First-principles data

Q: What does r2SCAN ΔSCF on r2SCAN+rVV10 geometries give for a C atom (in C3H9Si; bonded to 3 H and Si) of reacted SiHMe3 (split into C3H9Si (on W) and H (on W)) on bare W(110) (coverage 0.88 per nm²) (remark: not checked against measurements; other products may be lower)?
A: The core-level C 1s binding-energy shift (relative to C bonded to 3 H and Si in gaseous SiHMe3, after adding the adsorbate-free surface's work function) is -1.24 eV, the initial-state part of the C 1s shift (relative to C bonded to 3 H and Si in gaseous SiHMe3, after adding the adsorbate-free surface's work function) is 1.07 eV and the final-state (screening) part of the C 1s shift (relative to C bonded to 3 H and Si in gaseous SiHMe3, after adding the adsorbate-free surface's work function) is -2.31 eV.